crystal & symmetry & measured & functional & result \\
\hline
Rb2Mn7Se8 & C2 & - & r2SCAN+rVV10 & net moment 0.29 μB/atom \\
inverse spinel copper cobaltite & Imma, No. 74 & CuCo2O4 (spinel, Fd-3m): optical gap 1.38 eV (powder, direct transition, 32 nm crystallites, diffuse reflectance) & HSE06 & band gap by HSE06 1.13 eV \\